Simulation summary

crystal  space group  system  method  result
(0 1 0) MgY2Te4 surface  C2/m, No. 12  film thickness 4.3 Å  r2SCAN  γ_surf 0.3 J/m²
(1 1 1) L12 ScRh3 surface  -  film thickness 6.7 Å  HSE06  N(E) within ~0.2 eV of E_F 0.676 states/eV per atom